Computed values

## spinel cadmium aluminum oxide, external pressure of 4 GPa
GLLB-SC results
electron effective mass: 0.38 m₀

## Pb3GeS4 [Pmn21]
DFT-r2SCAN results
electron effective mass: 0.27 m₀

## Ag2CdZn3Ga2S8 [P1]
DFT-PBEsol results
electron effective mass: 0.15 m₀

## GeHfO3 [Pm-3m], external pressure of 12 GPa
MS-PBEl results
electron effective mass: 0.27 m₀

## C4H8N2O2Se [P-1]
r²SCAN+D3(BJ)-ATM results
remark: doubtful: the cell may not be fully relaxed
electron effective mass: 3.72 m₀

## Rb2NaFeBr6 [Fm-3m]
M06-SX results
remark: not the ground state; doubtful: the result may have an error that comes from the set-up or the analysis
electron effective mass: 1.28 m₀

## BeCdHgSe3 [P3m1], +0.5% (0001) biaxial strain
MVS results
electron effective mass: 0.16 m₀

## MgZn3S3Te [P3m1]
SCAN results
electron effective mass: 0.20 m₀

## C5FeSe5 [C2/c]
rVV10 results
electron effective mass: 2.78 m₀

## stibnite Sb2S3 [Pnma], +1.5% biaxial strain in the (100) plane, other dimensions held
rev-vdW-DF2 results
electron effective mass: 0.44 m₀

## GaAl4N2As3 [I-4m2]
DFT-PBEsol results
electron effective mass: 0.15 m₀

## TiSi3O8 [P2/m], (001) plane strained biaxially by +1.5%, remaining dimensions unchanged
optB88-vdW results
electron effective mass: 1.09 m₀

## LiScSeTe [R3m]
DFT-HSE06 results
electron effective mass: 1.58 m₀

## barium hexafluoronickelate(IV) [R-3m], (0001) plane strained biaxially by +4.5%, remaining dimensions unchanged
AM05 results
remark: doubtful
electron effective mass: 2.63 m₀

## SnZrSSe3 [P21/m]
DFT (LDA) results
electron effective mass: 0.80 m₀

## α-tin(II) selenide
SG4 results
electron effective mass: 0.19 m₀

## C4H12Cl2PtS2 [P21/c], at 1 GPa
SCAN results
electron effective mass: 1.36 m₀

## PtSiS [Pca2_1]
GLLB-SC results
electron effective mass: 0.27 m₀

## C6Cl3F3 [C2/c]
rev-vdW-DF2 results
electron effective mass: 0.65 m₀

## Cs3RbO2 [P-4m2]
DFT-PBEsol results
electron effective mass: 0.35 m₀

## C7H8O2Te [P-1], external pressure of 1 GPa
DFT (LDA) results
electron effective mass: 1.88 m₀

## SnC2N2Se2 [P-1]
rev-vdW-DF2 results
electron effective mass: 1.18 m₀

## LiCuAlGaSe4 [Ama2]
DFT-r2SCAN results
electron effective mass: 0.16 m₀

## InSc4N5 [I4/m], -1.5% (001) biaxial strain
DFT-PBEsol results
electron effective mass: 0.52 m₀